formula	case	theory	remark	log10 of the reverse rate constant in s⁻¹ (250 °C)
clean copper (100) surface	reaction Ru(tmm)(CO)3 → Ru(tmm)(CO)2* + CO* (Ru(tmm)(CO)3 = tricarbonyl(trimethylenemethane)ruthenium) at a full inhibitor layer of butanethiol (bound by BuSH → C4H9S* + ½ H2; 5.9 per nm²), less one molecule per cell,, surface cell area 1.01 nm², p = 10 Pa	transition-state theory on r2SCAN+rVV10	not checked against measurements; a product has no bond to the surface, and might desorb; the reference layer relaxed to a lower form; with estimated vibrations	11.7